Computed values

Calculations on interstitial chlorine (Cl_i) in gamma-TeO2 (space group P212121) with r²SCAN, against HSE06's band edges yield a defect's donor level, below the conduction-band bottom of 3.01 eV, a defect's acceptor level, above the valence-band top of 1.24 eV and a defect's deepest level, from the nearer band edge of 1.24 eV.

Calculations on Mn on Si's site in BaSiO3 (space group P212121) with r²SCAN, against HSE06's band edges yield a defect's donor level, below the conduction-band bottom of 3.92 eV, a defect's acceptor level, above the valence-band top of 3.32 eV and a defect's deepest level, from the nearer band edge of 3.06 eV.